Computed values

| Crystal | System | Theory | Remark | Segregation energy from a substitutional site in bulk Mo (negative if bound) [eV] |
|---|---|---|---|---|
| Zr-doped Σ11 (113)[1-10] symmetric tilt grain boundary in bcc Mo | Mo substitutional site, 1.3 Å off the boundary plane, 1 solute/0.99 nm² | r2SCAN | this method missed its lab check | -0.31 |